An ordered monolayer of the thiol C7H8S (R-SH → RS* + ½ H2, R = benzyl) on pristine (111) facet of Cu was studied in rev-vdW-DF2 (remark: not checked against measurements; without the metal adatoms that real thiolates bind; a small difference, which magnifies errors), where its differential reaction energy per molecule from 3.64 to 4.55 molecules/nm² (negative = favorable) equals -1.6 eV and its differential reaction energy per molecule from 4.55 to 5.21 molecules/nm² (negative = favorable) equals 0.8 eV.
Within rev-vdW-DF2, an ordered monolayer of the phosphonic acid C18H39O3P (R-PO(OH)2 → RPO3* + H2, R = octadecyl) on uncoated TiN(100) substrate (remark: not checked against measurements; a small difference, which magnifies errors; at one density or more, includes a rearrangement of the surface) is found to have a differential reaction energy per molecule from 3.74 to 4.48 molecules/nm² (negative = favorable) of -3.3 eV.